Computed values

H2SO4-assisted Si-O hydrolysis step in aqueous etching of SiO2 (modeled by the SiF3-OSi(OH)3 cluster), 3 further explicit waters, etchant at 1 mol/L, its parts already together, associative path by LC-ωPBE-D3(BJ)/SMD//B3LYP-D4 (remark: this method missed its lab check; the vibrations don't confirm a saddle) -> ΔG_TS4 relative to the sum of the isolated reactants (Si-O scission, T = 25 °C) 46.7 kJ mol⁻¹
H2SO4-promoted Si–N hydrolysis of the silicon nitride model cluster SiF3-NHSiH3 in water, 3 further explicit waters, etchant at 1 mol/L, its parts already together, associative path by PBE0-D3(BJ)/SMD//B3LYP-D4 (remark: this method missed its lab check; in ωB97M-V/SMD it lies below a neighboring minimum, so is no barrier from that side) -> G(TS4) − G(separated reactants) at 25 °C (TS4 involving 2 H transfers) -11.1 kJ mol⁻¹
the aqueous cleavage of the Sn-O bond of Sn(OH)3-OGa(OH)2(H2O) (a cluster model of an oxide of In, Ga, Zn or Sn, such as IGZO or ITO) by H3PO4, 3 further explicit waters, etchant at 1 mol/L, a path on which the metal first binds the new group by ωB97M-V/C-PCM//B3LYP-D4 (remark: this method missed its lab check; in ωB97M-V/SMD it lies below a neighboring minimum, so is no barrier from that side; includes the metal's uptake of water; the metal may hold too few waters; forms with a further bridge, which can be much lower, were left out) -> ΔG_TS4 relative to the sum of the isolated reactants (Sn-O scission, T = 25 °C) -38.5 kJ mol⁻¹
Si-O cleavage by aqueous HO2⁻ (O-O bond preserved) in a SiF3-OSi(OH)3 cluster representing SiO2, 3 further explicit waters, etchant at 1 mol/L, associative path by LC-ωPBE-D3(BJ)/SMD//B3LYP-D4 (remark: this method missed its lab check) -> G(TS4) − G(separated reactants) at 25 °C (TS4 involving 2 H transfers) -22.7 kJ mol⁻¹, relative Gibbs energy of intermediate 4 (adduct, 25 °C, separated reactants taken as zero) -23.4 kJ mol⁻¹, G(fifth intermediate, adduct) − G(separated reactants) at 25 °C -32.0 kJ mol⁻¹, free-energy change at 25 °C on going from the separated reactants to the sixth transition state (cleavage of the Si-O bond) -22.5 kJ mol⁻¹, free energy of the product complex with respect to the isolated reactants at 25 °C -54.5 kJ mol⁻¹
cleavage of the Al–O bond of the aluminum silicate cluster model Al(OH)2(H2O)-OSi(OH)3 by HF2⁻ in water, 3 further explicit waters, etchant at 1 mol/L, a path on which the metal first binds the new group by LC-ωPBE-D3(BJ)/SMD//B3LYP-D4 (remark: this method missed its lab check; in ωB97M-V/SMD it lies below a neighboring minimum, so is no barrier from that side; includes the metal's uptake of water; the metal may hold too few waters; forms with a further bridge, which can be much lower, were left out) -> ΔG_TS4 relative to the sum of the isolated reactants (Al-O scission, T = 25 °C) -37.1 kJ mol⁻¹
the aqueous cleavage of the Si-N bond of Si(NH2)3-N(CH3)SiH3 (a cluster model of SiCN) by water (helped by H3PO4), 3 further explicit waters, etchant at 1 mol/L, associative path by ωB97M-V/SMD//B3LYP-D4 (remark: this method missed its lab check) -> Gibbs energy change from the isolated reactants to the fourth transition state (silicon–oxygen bond formation) at 25 °C -12.1 kJ mol⁻¹, relative Gibbs energy of intermediate 4 (adduct, 25 °C, separated reactants taken as zero) -42.1 kJ mol⁻¹, G(fifth intermediate, adduct) − G(separated reactants) at 25 °C -100.8 kJ mol⁻¹, free-energy change at 25 °C on going from the separated reactants to the sixth transition state (cleavage of the Si-O bond) -23.5 kJ mol⁻¹, Gibbs free energy of intermediate 6 (adduct) relative to the separated reactants at 25 °C -38.6 kJ mol⁻¹, G(Int7, adduct) − G(separated reactants) at 25 °C -59.5 kJ mol⁻¹
the aqueous cleavage of the Si-N bond of Si(NH2)2(OH)-NHSiH3 (a cluster model of silicon nitride) by water (helped by HF), 3 further explicit waters, etchant at 1 mol/L, associative path by r²SCAN-D4/SMD//B3LYP-D4 (remark: this method missed its lab check) -> ΔG_TS4 relative to the sum of the isolated reactants (Si-N scission, T = 25 °C) -18.3 kJ mol⁻¹, free energy of the product complex with respect to the isolated reactants at 25 °C -85.5 kJ mol⁻¹
In–P oxidation reaction between HO2⁻ and the In(OH)2(H2O)–PH2 molecular cluster model of InP in aqueous solution, 3 further explicit waters, etchant at 1 mol/L, multistep oxidation by ωB97M-V/C-PCM//B3LYP-D4 (remark: this method missed its lab check; includes the metal's uptake of water; the metal may hold too few waters) -> ΔG_TS4 relative to the sum of the isolated reactants (In-P scission, T = 25 °C) -342.5 kJ mol⁻¹, free energy of the product complex with respect to the isolated reactants at 25 °C -362.2 kJ mol⁻¹
rupture of the Si–N linkage upon OH⁻ attack on SiF3–NHSiH3 (a molecular model of silicon nitride) in aqueous media, 3 further explicit waters, etchant at 1 mol/L, associative path by PBE0-D3(BJ)/SMD//B3LYP-D4 (remark: this method missed its lab check) -> ΔG_TS4 relative to the sum of the isolated reactants (Si-N scission, T = 25 °C) -34.2 kJ mol⁻¹, free energy of the product complex with respect to the isolated reactants at 25 °C -86.8 kJ mol⁻¹
cleavage of the Ta–O bond by H2SO4 in water for the TaO(OH)2-OTaO(OH)2 cluster model of Ta2O5, 3 further explicit waters, etchant at 1 mol/L, its parts already together, a path on which the metal first binds the new group by PBE0-D3(BJ)/SMD//B3LYP-D4 (remark: this method missed its lab check; includes the metal's uptake of water; the metal may hold too few waters; forms with a further bridge, which can be much lower, were left out) -> ΔG_TS4 relative to the sum of the isolated reactants (Ta-O scission, T = 25 °C) -59.2 kJ mol⁻¹, free energy of the product complex with respect to the isolated reactants at 25 °C -62.5 kJ mol⁻¹
aqueous cleavage of the Si-N bond of SiF3-NHSiH3 (a cluster model of silicon nitride) by water (helped by NH4⁺), 3 further explicit waters, etchant at 1 mol/L, associative path by r²SCAN-D4/SMD//B3LYP-D4 (remark: this method missed its lab check; no saddle was found, so a constrained structure stands in for it) -> ΔG_TS4 relative to the sum of the isolated reactants (Si-N scission, T = 25 °C) -2.8 kJ mol⁻¹
breaking of the Si-O bond in a cluster model of SiO2, Si(OH)F2-OSiH3, on reaction with HF2⁻ in the aqueous phase, 4 further explicit waters, etchant at 1 mol/L, associative path by PBE0-D3(BJ)/SMD//B3LYP-D4 (remark: this method missed its lab check) -> ΔG_TS4 relative to the sum of the isolated reactants (Si-O scission, T = 25 °C) 12.7 kJ mol⁻¹, free energy of the product complex with respect to the isolated reactants at 25 °C -13.3 kJ mol⁻¹
the aqueous cleavage of the Si-Sn bond of SiF3-SnH3 (a cluster model of SiGeSn) by HF2⁻, 3 further explicit waters, etchant at 1 mol/L, associative path by ωB97M-V/SMD//B3LYP-D4 (remark: this method missed its lab check) -> G(TS4) − G(separated reactants) for H transfer at 25 °C -23.9 kJ mol⁻¹, free energy of the product complex with respect to the isolated reactants at 25 °C -136.7 kJ mol⁻¹
aqueous-phase reaction of HF2⁻ with Si(SiH3)F2-SiH3 (Si cluster model) that breaks the Si-Si bond, 3 further explicit waters, etchant at 1 mol/L, associative path by ωB97M-V/C-PCM//B3LYP-D4 (remark: this method missed its lab check; in ωB97M-V/SMD it lies below a neighboring minimum, so is no barrier from that side) -> G(TS4) − G(separated reactants) at 25 °C (TS4 involving 2 H transfers) 27.6 kJ mol⁻¹
water attack on cluster-modeled SiO2 (Si(OSiH3)F2-OSiH3) with Si-O bond rupture in aqueous solution, 3 further explicit waters, in pure water, associative path by ωB97M-V/C-PCM//B3LYP-D4 (remark: this method missed its lab check) -> ΔG_TS4 relative to the sum of the isolated reactants (Si-O scission, T = 25 °C) 47.8 kJ mol⁻¹, free energy of the product complex with respect to the isolated reactants at 25 °C 32.1 kJ mol⁻¹
splitting of ZrF3-OZr(OH)3 (ZrO2 model cluster) at the Zr–O bond by H2O2 (its O–O bond remaining unbroken) under aqueous conditions, 3 further explicit waters, etchant at 1 mol/L, a path on which the metal first binds the new group by r²SCAN-D4/SMD//B3LYP-D4 (remark: this method missed its lab check; includes the metal's uptake of water; the metal may hold too few waters; forms with a further bridge, which can be much lower, were left out) -> G(TS4) − G(separated reactants) at 25 °C (TS4 involving 2 H transfers) -75.7 kJ mol⁻¹, Gibbs energy of the fourth intermediate relative to the separated reactants (with the bond whole and a new group other than water on the metal, 25 °C) -75.5 kJ/mol, free energy of TS5 (Zr-O bond breaking) at 25 °C with respect to the separated reactants -66.7 kJ mol⁻¹, free energy of the product complex with respect to the isolated reactants at 25 °C -101.5 kJ mol⁻¹
the aqueous cleavage of the Hf-N bond of Hf(NH2)3-NHHf(NH2)3 (a cluster model of a nitrogen-rich nitride of Hf) by HF2⁻, 3 further explicit waters, etchant at 1 mol/L, a path on which the metal first binds the new group by PBE0-D3(BJ)/SMD//B3LYP-D4 (remark: this method missed its lab check; includes the metal's uptake of water; the metal may hold too few waters; forms with a further bridge, which can be much lower, were left out) -> ΔG_TS4 relative to the sum of the isolated reactants (Hf-N scission, T = 25 °C) -344.8 kJ mol⁻¹, free energy of the product complex with respect to the isolated reactants at 25 °C -392.7 kJ mol⁻¹
rupture of the Si–N linkage upon OH⁻ attack on Si(NH2)3–NHSi(NH2)3 (a molecular model of silicon nitride) in aqueous media, 3 further explicit waters, etchant at 1 mol/L, associative path by ωB97M-V/C-PCM//B3LYP-D4 (remark: this method missed its lab check) -> Gibbs energy of the fourth transition state relative to the separated reactants (Si-N breaks and 2 H transfers, 25 °C) 87.5 kJ/mol, free energy of the product complex with respect to the isolated reactants at 25 °C -12.5 kJ mol⁻¹
breaking of the Si-O bond in a cluster model of SiO2, Si(OH)3-OSi(OH)3, by HF with H3O⁺ participation in the aqueous phase, 3 further explicit waters, etchant at 1 mol/L, its parts already together, associative path by ωB97M-V/C-PCM//B3LYP-D4 (remark: this method missed its lab check; in ωB97M-V/SMD it lies below a neighboring minimum, so is no barrier from that side) -> ΔG_TS4 relative to the sum of the isolated reactants (Si-O scission, T = 25 °C) 31.1 kJ mol⁻¹
aqueous oxidation of the Si-H bond of Si(NH2)3-H (a cluster model of hydrogen-rich nitride or polysilazane) by H2O2, 3 further explicit waters, etchant at 1 mol/L, multistep oxidation by DLPNO-CCSD(T)/CBS//B3LYP-D4 plus ωB97M-V/SMD solvation (remark: this method missed its lab check; in ωB97M-V/SMD it lies below a neighboring minimum, so is no barrier from that side) -> G(TS4) − G(separated reactants) at 25 °C (TS4 involving 2 H transfers) 56.3 kJ mol⁻¹
the aqueous cleavage of the Si-N bond of Si(NH2)3-NH2 (a cluster model of silicon nitride) by H3PO4 with H3O⁺, 3 further explicit waters, etchant at 1 mol/L, its parts already together, associative path by ωB97M-V/SMD//B3LYP-D4 (remark: this method missed its lab check; in ωB97M-V/SMD it lies below a neighboring minimum, so is no barrier from that side) -> G(TS4) − G(separated reactants) at 25 °C (TS4 involving 2 H transfers) -139.3 kJ mol⁻¹
aqueous-phase Si-N cleavage by HF + H3PO4 in Si(NH2)2F-NHSiH3 (SiN cluster model), 3 further explicit waters, etchant at 1 mol/L, its parts already together, associative path by PBE0-D3(BJ)/SMD//B3LYP-D4 (remark: this method missed its lab check) -> G(TS4) − G(separated reactants) at 25 °C (TS4 involving 2 H transfers) -66.2 kJ mol⁻¹, relative Gibbs energy of intermediate 4 (adduct, 25 °C, separated reactants taken as zero) -114.3 kJ mol⁻¹, free energy of TS5 (Si-N bond breaking) at 25 °C with respect to the separated reactants -74.6 kJ mol⁻¹, free energy of the product complex with respect to the isolated reactants at 25 °C -102.5 kJ mol⁻¹
reaction of the SiO2 model cluster SiF3-OSi(OH)3 with OH⁻ and N(CH3)4⁺ in water that breaks the Si–O bond, 3 further explicit waters, etchant at 1 mol/L, its parts already together, associative path by ωB97M-V/C-PCM//B3LYP-D4 (remark: this method missed its lab check; the vibrations don't confirm a saddle) -> ΔG_TS4 relative to the sum of the isolated reactants (Si-O scission, T = 25 °C) -47.8 kJ mol⁻¹
H2SO4-promoted Si–N hydrolysis of the silicon nitride model cluster Si(NHSiH3)3-NH2 in water, 3 further explicit waters, etchant at 1 mol/L, its parts already together, associative path by LC-ωPBE-D3(BJ)/SMD//B3LYP-D4 (remark: this method missed its lab check) -> ΔG_TS4 relative to the sum of the isolated reactants (Si-N scission, T = 25 °C) -10.9 kJ mol⁻¹, free energy of the product complex with respect to the isolated reactants at 25 °C -86.2 kJ mol⁻¹